DFT results

Calculations on C12H24MnN10O8 (P-1, #2) with r²SCAN+rVV10 yield a N 2p PDOS per atom integrated over occupied states of 3.2, a nitrogen 2p band centre (filled states only, valence band top at zero) of -5.15 eV, a H 1s PDOS per atom integrated over occupied states of 0.5 and a hydrogen 1s band centre (filled states only, valence band top at zero) of -8.00 eV. With r²SCAN+rVV10, we obtain for C15H5BBr2Cl4F2N2O (P-1) a Cl 3p PDOS per atom integrated over occupied states of 5.0, a chlorine 3p band centre (filled states only, valence band top at zero) of -3.86 eV, a F 2p PDOS per atom integrated over occupied states of 5.5 and a fluorine 2p band centre (filled states only, valence band top at zero) of -4.90 eV. Calculations on Al4Pt4Ba3 (Cmcm, #63) with r²SCAN yield a Ba 5p PDOS per atom integrated over occupied states of 6.0, an occupied Ba 5p band centre relative to EF of -13.91 eV, a Pt 5d PDOS per atom integrated over occupied states of 9.2, an occupied Pt 5d band centre relative to EF of -3.40 eV, an Al 3p PDOS per atom integrated over occupied states of 2.3 and an occupied Al 3p band centre relative to EF of -3.40 eV. With r²SCAN, we obtain for Ga2YLa (P4/mmm, #123) a La 5d PDOS per atom integrated over occupied states of 2.2, an occupied La 5d band centre relative to EF of -1.91 eV, a La 4f PDOS per atom integrated over occupied states of 0.2, an occupied La 4f band centre relative to EF of -1.04 eV, an Y 4d PDOS per atom integrated over occupied states of 2.1 and an occupied Y 4d band centre relative to EF of -2.20 eV. Calculations on Sn2PdLa2 (C2/m, #12) with r²SCAN yield a Sn 5s PDOS per atom integrated over occupied states of 1.3, an occupied Sn 5s band centre relative to EF of -7.44 eV, a Sn 5p PDOS per atom integrated over occupied states of 2.8 and an occupied Sn 5p band centre relative to EF of -2.16 eV. With r²SCAN+U+rVV10, we obtain for TiF (R-3m, #166) a Ti 3d PDOS per atom integrated over occupied states of 2.6, an occupied Ti 3d band centre relative to EF of -2.00 eV, a F 2p PDOS per atom integrated over occupied states of 5.6 and an occupied F 2p band centre relative to EF of -7.90 eV. With r²SCAN, we obtain for Ga2Sc (Cmmm, #65) a Sc 3d PDOS per atom integrated over occupied states of 2.0, an occupied Sc 3d band centre relative to EF of -1.85 eV, a Ga 4s PDOS per atom integrated over occupied states of 1.1, an occupied Ga 4s band centre relative to EF of -6.22 eV, a Ga 4p PDOS per atom integrated over occupied states of 2.1 and an occupied Ga 4p band centre relative to EF of -3.16 eV. With r²SCAN, we obtain for Ga5Co2Hf (I4/mmm, #139) a Hf 5d PDOS per atom integrated over occupied states of 3.4, an occupied Hf 5d band centre relative to EF of -2.80 eV, a Co 3d PDOS per atom integrated over occupied states of 8.0, an occupied Co 3d band centre relative to EF of -1.71 eV, a Ga 4s PDOS per atom integrated over occupied states of 1.0 and an occupied Ga 4s band centre relative to EF of -7.09 eV. With r²SCAN, we obtain for Y3AsO7 (Cmcm) an Y 4d PDOS per atom integrated over occupied states of 1.2, an yttrium 4d band centre (filled states only, valence band top at zero) of -2.56 eV, an As 4s PDOS per atom integrated over occupied states of 0.7, an arsenic 4s band centre (filled states only, valence band top at zero) of -9.15 eV, an As 4p PDOS per atom integrated over occupied states of 1.2 and an arsenic 4p band centre (filled states only, valence band top at zero) of -5.23 eV. With r²SCAN, we obtain for Pd5Mn2Si (Pbam, #55) a Mn 3d PDOS per atom integrated over occupied states of 5.4, an occupied Mn 3d band centre relative to EF of -3.35 eV, a Pd 4d PDOS per atom integrated over occupied states of 9.4, an occupied Pd 4d band centre relative to EF of -3.55 eV, a Si 3p PDOS per atom integrated over occupied states of 2.9 and an occupied Si 3p band centre relative to EF of -4.54 eV. With r²SCAN, we obtain for Au5Cu4Ge (P4/mmm, #123) a Cu 3d PDOS per atom integrated over occupied states of 9.8, an occupied Cu 3d band centre relative to EF of -2.51 eV, an Au 5d PDOS per atom integrated over occupied states of 9.7, an occupied Au 5d band centre relative to EF of -4.77 eV, a Ge 4s PDOS per atom integrated over occupied states of 1.8 and an occupied Ge 4s band centre relative to EF of -7.69 eV. With r²SCAN+rVV10, we obtain for CrPt2S6 (C2/m, #12) a Pt 5d PDOS per atom integrated over occupied states of 8.2, an occupied Pt 5d band centre relative to EF of -4.09 eV, a Cr 3d PDOS per atom integrated over occupied states of 4.7, an occupied Cr 3d band centre relative to EF of -1.97 eV, a S 3p PDOS per atom integrated over occupied states of 4.4 and an occupied S 3p band centre relative to EF of -3.10 eV. With r²SCAN, we obtain for Pt2RhNi3 (P4/mmm, #123) a Ni 3d PDOS per atom integrated over occupied states of 8.7, an occupied Ni 3d band centre relative to EF of -2.16 eV, a Rh 4d PDOS per atom integrated over occupied states of 8.3, an occupied Rh 4d band centre relative to EF of -2.90 eV, a Pt 5d PDOS per atom integrated over occupied states of 9.0 and an occupied Pt 5d band centre relative to EF of -3.73 eV. Calculations on CoCa2 (C2/m, #12) with r²SCAN+rVV10 yield a Co 3d PDOS per atom integrated over occupied states of 8.0 and an occupied Co 3d band centre relative to EF of -2.17 eV. With r²SCAN, we obtain for K2Si4O9 (P63/m) a K 3p PDOS per atom integrated over occupied states of 6.0, a potassium 3p band centre (filled states only, valence band top at zero) of -11.66 eV, a Si 3p PDOS per atom integrated over occupied states of 0.9, a silicon 3p band centre (filled states only, valence band top at zero) of -5.14 eV, an O 2p PDOS per atom integrated over occupied states of 5.2 and an oxygen 2p band centre (filled states only, valence band top at zero) of -3.05 eV. Calculations on ordered RaTe0.25Se0.75 (Pmmm, #47) with r²SCAN+rVV10 yield a Te 5s PDOS per atom integrated over occupied states of 1.9, a tellurium 5s band centre (filled states only, valence band top at zero) of -9.13 eV, a Te 5p PDOS per atom integrated over occupied states of 5.5, a tellurium 5p band centre (filled states only, valence band top at zero) of -0.70 eV, a Se 4p PDOS per atom integrated over occupied states of 5.5 and a selenium 4p band centre (filled states only, valence band top at zero) of -0.82 eV. With r²SCAN, we obtain for LaCo2BP (I4mm) a La 5d PDOS per atom integrated over occupied states of 2.2, an occupied La 5d band centre relative to EF of -3.04 eV, a La 4f PDOS per atom integrated over occupied states of 0.2, an occupied La 4f band centre relative to EF of -2.05 eV, a Co 3d PDOS per atom integrated over occupied states of 7.9 and an occupied Co 3d band centre relative to EF of -2.42 eV. Calculations on Zn5Hf4Y (P4/mmm, #123) with r²SCAN yield an Y 4d PDOS per atom integrated over occupied states of 2.6, an occupied Y 4d band centre relative to EF of -1.80 eV, a Hf 5d PDOS per atom integrated over occupied states of 3.6, an occupied Hf 5d band centre relative to EF of -1.95 eV, a Zn 3d PDOS per atom integrated over occupied states of 9.9 and an occupied Zn 3d band centre relative to EF of -7.37 eV. Calculations on Ca2Sr4Ba (C2/m, #12) with r²SCAN yield a Ba 5p PDOS per atom integrated over occupied states of 6.0 and an occupied Ba 5p band centre relative to EF of -14.62 eV. Calculations on AlZnNaF6 (P-31c, #163) with r²SCAN yield a Zn 3d PDOS per atom integrated over occupied states of 10, a zinc 3d band centre (filled states only, valence band top at zero) of -2.50 eV, an Al 3p PDOS per atom integrated over occupied states of 0.5, an aluminum 3p band centre (filled states only, valence band top at zero) of -3.57 eV, a F 2p PDOS per atom integrated over occupied states of 5.7 and a fluorine 2p band centre (filled states only, valence band top at zero) of -2.31 eV. With r²SCAN, we obtain for LaIrIn4 (Pmma) a La 5d PDOS per atom integrated over occupied states of 2.2, an occupied La 5d band centre relative to EF of -2.76 eV, a La 4f PDOS per atom integrated over occupied states of 0.2, an occupied La 4f band centre relative to EF of -1.79 eV, an Ir 5d PDOS per atom integrated over occupied states of 8.1 and an occupied Ir 5d band centre relative to EF of -3.19 eV. With r²SCAN, we obtain for In2Pt9Co (P4/mmm, #123) a Co 3d PDOS per atom integrated over occupied states of 7.5, an occupied Co 3d band centre relative to EF of -2.88 eV, a Pt 5d PDOS per atom integrated over occupied states of 9.0, an occupied Pt 5d band centre relative to EF of -3.29 eV, an In 5s PDOS per atom integrated over occupied states of 1.2 and an occupied In 5s band centre relative to EF of -6.48 eV. Calculations on PdNi2Ge2 (Pm, #6) with r²SCAN yield a Ni 3d PDOS per atom integrated over occupied states of 8.9, an occupied Ni 3d band centre relative to EF of -2.21 eV, a Pd 4d PDOS per atom integrated over occupied states of 9.3, an occupied Pd 4d band centre relative to EF of -3.80 eV, a Ge 4s PDOS per atom integrated over occupied states of 1.5 and an occupied Ge 4s band centre relative to EF of -9.46 eV. With r²SCAN+rVV10, we obtain for C10H15N3O8 (P1) a C 2p PDOS per atom integrated over occupied states of 2.4, a carbon 2p band centre (filled states only, valence band top at zero) of -5.45 eV, a H 1s PDOS per atom integrated over occupied states of 0.6, a hydrogen 1s band centre (filled states only, valence band top at zero) of -6.50 eV, an O 2p PDOS per atom integrated over occupied states of 4.7 and an oxygen 2p band centre (filled states only, valence band top at zero) of -3.23 eV.